1. ScHf4Al (C2/m): DFT-r2SCAN unscreened Drude ħω_p 2.94 eV, minimum unscreened plasma energy over polarizations 2.37 eV, lowest volume plasmon energy E_p 16.12 eV, localized surface plasmon resonance quality factor −ε_1/ε_2 at 633 nm 0.17, solar absorptance α_s (opaque) 39 %, daylight transmission at 10 nm thickness 23 %
2. tetragonal ErB2C2 (P4/mbm): DFT-r2SCAN unscreened Drude ħω_p 5.34 eV, lowest volume plasmon energy E_p 1.71 eV, width Δ(ħω) of the transparency band above the plasmon 0.00 eV, solar absorptance α_s (opaque) 46 %, daylight transmission at 10 nm thickness 65 %, hyperbolic window width 0.17 eV
3. hexagonal Mg2IrIn3 (P6_3/mmc): DFT-r2SCAN unscreened Drude ħω_p 4.92 eV, minimum unscreened plasma energy over polarizations 4.78 eV, lowest volume plasmon energy E_p 12.91 eV, solar absorptance α_s (opaque) 38 %, daylight transmission at 10 nm thickness 17 %, hyperbolic window width 0.00 eV
4. cubic CoMn5S8 (F-43m): DFT-r2SCAN unscreened Drude ħω_p 1.75 eV, lowest volume plasmon energy E_p 20.24 eV, solar absorptance α_s (opaque) 63 %, daylight transmission at 10 nm thickness 45 %, average interband ε₂ between 800 and 2500 nm 16
5. orthorhombic La3AuN (Cmcm): r2SCAN+rVV10 unscreened Drude ħω_p 3.40 eV, minimum unscreened plasma energy over polarizations 2.66 eV, lowest volume plasmon energy E_p 11.62 eV, localized surface plasmon resonance quality factor −ε_1/ε_2 at 633 nm 0.27, solar absorptance α_s (opaque) 44 %, daylight transmission at 10 nm thickness 40 %
6. monoclinic Au5Sn2Sb2 (C2/m): r2SCAN+rVV10 unscreened Drude ħω_p 4.75 eV, minimum unscreened plasma energy over polarizations 3.69 eV, lowest volume plasmon energy E_p 11.29 eV, localized surface plasmon resonance quality factor −ε_1/ε_2 at 633 nm 0.31, solar absorptance α_s (opaque) 34 %, daylight transmission at 10 nm thickness 19 %
7. ZrNiB4 (Cmmm): DFT-r2SCAN unscreened Drude ħω_p 3.51 eV, minimum unscreened plasma energy over polarizations 2.80 eV, lowest volume plasmon energy E_p 21.84 eV, solar absorptance α_s (opaque) 48 %, daylight transmission at 10 nm thickness 29 %, hyperbolic window width 0.00 eV
8. trigonal BiAlAsO6 (P-31c): DFT-r2SCAN unscreened Drude ħω_p 2.86 eV, minimum unscreened plasma energy over polarizations 2.53 eV, lowest volume plasmon energy E_p 21.98 eV, interband absorption onset energy 1.16 eV, solar absorptance α_s (opaque) 73 %, daylight transmission at 10 nm thickness 72 %
9. orthorhombic Ca3Mg3In8 (Immm): DFT-r2SCAN unscreened Drude ħω_p 3.93 eV, minimum unscreened plasma energy over polarizations 3.35 eV, lowest volume plasmon energy E_p 11.43 eV, localized surface plasmon resonance quality factor −ε_1/ε_2 at 633 nm 0.19, solar absorptance α_s (opaque) 34 %, daylight transmission at 10 nm thickness 14 %
10. hexagonal V4ZnInC2 (P-6m2): DFT-r2SCAN unscreened Drude ħω_p 2.75 eV, minimum unscreened plasma energy over polarizations 2.43 eV, lowest volume plasmon energy E_p 13.23 eV, solar absorptance α_s (opaque) 45 %, daylight transmission at 10 nm thickness 20 %, hyperbolic window width 0.00 eV
11. tetragonal ScRhAu2 (I-4m2): DFT-r2SCAN unscreened Drude ħω_p 4.35 eV, minimum unscreened plasma energy over polarizations 3.81 eV, lowest volume plasmon energy E_p 10.68 eV, solar absorptance α_s (opaque) 45 %, daylight transmission at 10 nm thickness 21 %, hyperbolic window width 0.00 eV
12. monoclinic La3Sc2S7 (C2/m): DFT-r2SCAN unscreened Drude ħω_p 1.87 eV, minimum unscreened plasma energy over polarizations 0.70 eV, lowest volume plasmon energy E_p 1.04 eV, interband absorption onset energy 2.61 eV, width Δ(ħω) of the transparency band above the plasmon 1.57 eV, solar absorptance α_s (opaque) 77 %